Computed values

| Formula | Case | Method | Remark | Result |
|---|---|---|---|---|
| amorphous HfO2 (6.7 OH per nm²) that has undergone O-H* + MoOF4 → O-MoOF3* + HF | reaction MoOF3* + H2 → MoHOF2* + HF, supercell area of 1.19 nm² | r²SCAN+rVV10 | one patch of a glass that a learned potential made; the precursor's own reaction is doubtful | final-state (FS) bond length of the new Mo–H bond 1.72 angstrom |
| amorphous SiO2 surface with an OH density of 4.1 nm⁻² | reaction O-H* + Ir(MeCp)(chd) → O-Ir(chd)* + MeCpH (Ir(MeCp)(chd) = (1,3-cyclohexadiene)(methylcyclopentadienyl)iridium), 1.45 nm² supercell, gas pressure 10 Pa | transition-state theory on r²SCAN+rVV10 | this method missed its lab check on sticking probabilities; a lower path may exist; one patch of a glass that a learned potential made; the slab has a lower form | Ea(from adsorbed state, 250 °C) in the Arrhenius rate law 1.72 eV; lg(A/s⁻¹) for the forward reaction of the adsorbed reactant, T = 250 °C 13.2; log k (base 10, k in s⁻¹) for the surface reaction from the adsorbed state at 250 °C -3.4; log10 of the backward rate constant (s⁻¹) at 250 °C 3.8; base-10 logarithm of the reactive sticking coefficient, 250 °C -11.7 |
| clean (110) surface of tungsten | reaction LaCp3 → C15H14La* + H* (by C-H scission; LaCp3 = tris(cyclopentadienyl)lanthanum) at a full inhibitor layer of aniline (bound by aniline → C6H6N* + ½ H2; 2.7 per nm²), 1.48 nm² supercell, gas pressure 10 Pa | transition-state theory on rev-vdW-DF2//r²SCAN+rVV10 | not checked against measurements; an unconfirmed saddle; the inhibitors move aside, over an unknown barrier; with estimated vibrations | Ea(from adsorbed state, 250 °C) in the Arrhenius rate law 1.30 eV; log k (base 10, k in s⁻¹) for the surface reaction from the adsorbed state at 250 °C 0.6; log10 of the backward rate constant (s⁻¹) at 250 °C 6.2; base-10 logarithm of the reactive sticking coefficient, 250 °C -8.0 |
| clean (111) surface of copper | (2,4-dimethylpentadienyl)(ethylcyclopentadienyl)ruthenium adsorbed on a full inhibitor layer of butanethiol (bound by BuSH → C4H9S* + ½ H2; 6.1 per nm²), 1.48 nm² supercell, gas pressure 10 Pa | transition-state theory on optB88-vdW//r²SCAN+rVV10 | not checked against measurements; with estimated vibrations | log10 of the fractional coverage of physisorbed or chemisorbed intact molecules in equilibrium with the gas at 250 °C, not counting reactions -10.1 |